compound; symmetry; method; result
intermetallic Sc2Au6In; C2/m; r2SCAN; minimum interatomic distance 2.852 angstrom
intermetallic Ru2Rh3Pt4; C2/m; HSEsol; computed energy gap 0.0 eV